[r2SCAN+rVV10] C₄HF₃N₂O in P2₁/c: electric field gradient Vzz at H = 2.45 ×10²¹ V/m², hydrogen electric field gradient (EFG) asymmetry parameter = 0.21, unsigned quadrupole coupling constant (QCC) of H = 0.170 MHz, highest zero-field quadrupole resonance frequency of the H nuclei = 0.136 MHz, electric field gradient Vzz at O = -12.4 ×10²¹ V/m², oxygen electric field gradient (EFG) asymmetry parameter = 0.81
[r2SCAN] Ag2CuF6 in P21/c: elastic constant C44 = 19.1 GPa, elastic constant C55 = 12.9 GPa, elastic constant C66 = 58.4 GPa, elastic constant C15 = -5.2 GPa, elastic constant C25 = 1.8 GPa, elastic constant C35 = -5.4 GPa
[r2SCAN] CrCoRuGa in F-43m: wavelength of the reflectance dip = 440 nm, reflectivity at the dip wavelength = 54 %
[r2SCAN+rVV10] AuSbS2 in R-3m: DOS effective mass md* of the conduction band = 0.39 m0, effective density of states in the conduction band at 300 K = 6.1e+18 per cm³, energy separation between the two lowest conduction bands = 1.12 eV, mh* = 0.62 m0, valence-band density-of-states effective mass = 3.9 m0, effective density of states in the valence band at 300 K = 1.9e+20 per cm³
[r2SCAN] lithium aluminium chloride (LiAlCl₄) in P2₁/c: valence-band hole effective mass at an angle of 3° to a = 8.7 m0, hole effective mass along b = 11 m0, valence-band hole effective mass at an angle of 3° to the reciprocal axis c* = 22 m0
[r2SCAN] PdPt in Pmmn: absorptive part of the interband relative permittivity at 3 eV = 12, absorptive part of the interband relative permittivity at 5 eV = 4.4
[r2SCAN] Th3Co3Sb4 in I-43d: site-projected magnetic moment of Th = -0.08 μ_B, site-projected magnetic moment of Co = 1.08 μ_B, site-projected magnetic moment of Sb = 0.05 μ_B
[r2SCAN] Heusler CeAg₂In: unscreened Drude plasma energy = 3.67 eV, lowest bulk plasmon energy = 11.50 eV, localised surface plasmon Q factor (−ε1/ε2) for 633 nm light = 0.46, solar absorptance αs (opaque) = 44 %, visible light transmittance of a 10 nm film = 38 %, absorptive part ε2 of the interband dielectric function averaged from 800 to 2500 nm = 34
[r2SCAN] LiAuF5 in P-1: volume = 13.8 A^3/atom
[r2SCAN] NaBa₂ReN₄ in P2₁/m: mean Na Bader volume = 9.1 Å^3, mean Ba Bader volume = 25.4 Å^3, mean Re Bader volume = 12.7 Å^3, mean N Bader volume = 18.4 Å^3
[HSE06] KBrCl₃ in P1: calculated band-gap energy = 3.60 eV
[r2SCAN+rVV10] ordered K₂NaAs₀.₅P₀.₅ in P6̄m2: mean K Bader volume = 24.4 Å^3, mean Na Bader volume = 13.3 Å^3, mean As Bader volume = 62.0 Å^3, mean P Bader volume = 59.3 Å^3
[r2SCAN] MgAg₈Sn₂ in C2/m: Ag 4d PDOS at EF (states/eV/Ag atom) = 0.039, Sn 5s PDOS at EF (states/eV/Sn atom) = 0.089, Sn 5p PDOS at EF (states/eV/Sn atom) = 0.43
[r2SCAN+rVV10] NbMoTe4 in C2/m: calculated electronic band gap Eg with SOC included = 0.00 eV
[r2SCAN] GdThPd₂ in Amm2: ρλ product along the least favorable axis = 16.1 ×10⁻¹⁶ Ω m², transport spin polarization = -13 %
[HSE06] ordered Cd₀.₅Zn₀.₅S in Cm: calculated minimum vertical gap between the valence and conduction bands = 2.55 eV, calculated electronic band gap Eg with SOC included = 2.54 eV
[r2SCAN] Ti₆AlBi₂ in P6̄2m: absorptive part of the interband relative permittivity at 0.5 eV = 33, absorptive part of the interband relative permittivity at 0.75 eV = 57, absorptive part of the interband relative permittivity at 1 eV = 38, absorptive part of the interband relative permittivity at 1.25 eV = 35, absorptive part of the interband relative permittivity at 1.5 eV = 29, absorptive part of the interband relative permittivity at 2 eV = 16
[r2SCAN shifted to the HSE06 gap] KBaY(BO₃)₂ in R3m: ordinary refractive index at 589 nm = 1.76, refractive index nc at 589 nm = 1.70
[r2SCAN] SrNi₃ in Pmmn: mean Sr Bader volume = 20.3 Å^3, mean Ni Bader volume = 17.5 Å^3
[r2SCAN] K₂Ca₄USi₄O₁₆ in P1̄: elastic constant C11 = 135 GPa, elastic constant C12 = 48.1 GPa, elastic constant C13 = 30.5 GPa, elastic constant C22 = 147 GPa, elastic constant C23 = 51.2 GPa, elastic constant C33 = 147 GPa
[r2SCAN] LaMg₆Zn₆ in Immm: calculated band-gap energy = 0.00 eV
[r2SCAN shifted to the HSE06 gap] BaRhF₅ in C2/c: direct absorption onset at α = 1 μm⁻¹ = 3.36 eV, calculated absorption threshold measured from the band-gap energy = 0.49 eV, direct absorption onset at α = 10 μm⁻¹ = 3.45 eV, absorption coefficient at 589 nm from direct transitions = 0.00 per μm, ideal PCE at 0.5 μm absorber thickness (direct transitions only) = 1.8 %
[r2SCAN] La2Pt4Ga3Si in P-4m2: volume = 19.2 A^3/atom
[r2SCAN] SrOsTeO6 in P312: NN Os–O separation = 1.98 Å, NN Te–O separation = 2.00 Å, NN Sr–O separation = 2.53 Å